Calculations on the (110) surface of jadeite (NaAlSi₂O₆) (terminated by O over AlO, from the bulk band edges) with HSE06 yield an ionization potential of 8.72 eV. Calculations on rhombohedral Cu3 Nb1 Se1 Te3(101̄1) (R3m, rhombohedral) (terminated by a half layer of Cu over Te, from the bulk band edges) with HSE06 yield an ionization potential of 4.76 eV. With r²SCAN, we obtain for the (010) surface of monoclinic Pb₄Zr₃TiO₁₂ (PZT 75/25) (Pm, monoclinic) (terminated by a half layer of O over PbZrO, from the bulk band edges) an ionization potential of 6.42 eV. With HSE06, we obtain for tetragonal As4 Cd2 Ge1 Si1(110) (I4̄, tetragonal) (terminated by As over CdSi, from the bulk band edges) an ionization potential of 5.25 eV. With HSE06, we obtain for the (10-14) surface of MgTi2(PO4)3 (R-3c) (ending in O over TiO, from the bulk band edges) an ionization potential of 5.12 eV. Calculations on monoclinic Ag1 Ga1 S1 Se1(010) (Cc, monoclinic) (terminated by AgSe over Ga, from the bulk band edges) with HSE06 yield an ionization potential of 6.22 eV. With HSE06, we obtain for triclinic Ag2 O11 Te4(001) (P1̄, triclinic) (terminated by Ag over a half layer of Te and O, from the bulk band edges) an ionization potential of 5.57 eV. With HSE06, we obtain for orthorhombic As1 Ba1 K1 O4(001) (Pnma, orthorhombic) (terminated by Ba over 2 O, from the bulk band edges) an ionization potential of 5.83 eV. Calculations on orthorhombic Al1 N1 O1 Zn1(120) (Pca2₁, orthorhombic) (terminated by Al1 N1 O1 Zn1 over Al1 N1 O1 Zn1, from the bulk band edges) with r²SCAN yield an ionization potential of 6.16 eV. With r²SCAN, we obtain for trigonal Bi1 Ga1 O6 Te1(112̄0) (P312, trigonal) (terminated by 2 O over O, from the bulk band edges) an ionization potential of 7.08 eV. Calculations on tetragonal Ag1 Cu2 P1 Se4(110) (I4̄2m, tetragonal) (terminated by AgPSe₂ over Se, from the bulk band edges) with r²SCAN yield an ionization potential of 5.67 eV. Calculations on tetragonal O8 P1 V1 Y2(110) (I4̄m2, tetragonal) (terminated by 2 O over YV, from the bulk band edges) with HSE06 yield an ionization potential of 8.90 eV.